{"compound": "PdCoO₂(0001)/Sc₂O₂S(0001), lattice match 2", "method": "r2SCAN+rVV10", "remark": "this method failed a lab check: work of separation", "interface separation energy [J/m²]": 2.04}
{"compound": "Au(001) on TaN-ended Ta2N(−12−11) (ε-Fe2N structure)", "method": "r2SCAN+rVV10", "work of interfacial separation per unit area [J/m²]": 3.53, "min(W_sep, 2γ_metal) [J/m²]": 2.79, "wetting angle θ [deg]": 0, "metal–substrate distance [Å]": 2.06}
{"compound": "Cu₃Au(110)/Ta(110), lattice match 2", "method": "r2SCAN+rVV10", "interface separation energy [J/m²]": 4.00, "shortest nearest-neighbour distance across the interface [Å]": 2.60, "work function difference (Cu₃Au minus Ta) [eV]": -0.298}
{"compound": "F-43m AlP(110) on Pnma LaYO3(110)", "method": "r2SCAN+rVV10", "interface separation energy [J/m²]": 1.59, "shortest nearest-neighbour distance across the interface [Å]": 1.77, "interface dipole [eV]": 2.98}